First-principles data

## FeCo5Ge6 (Cmmm)
r²SCAN results
volume: 13.8 Å³/atom

## YTOS (I4/mmm)
PBE results
bulk modulus: 132 GPa

## SrRh4As3 (P4/mmm)
r²SCAN results
shear modulus: 49 GPa
Young's modulus: 128 GPa

## AcFeO3 (Imma)
HSE06 results
net moment: 0.00 μB/atom